* SrCaMgBi<sub>2</sub> (No. 36): r2SCAN+rVV10 bulk/shear modulus ratio 1.46, longitudinal speed of sound 3.39 km/s, transverse acoustic velocity 2.03 km/s, average acoustic velocity 2.24 km/s, θ<sub>Debye</sub> 209 K, minimum lattice thermal conductivity 0.41 W/(m·K)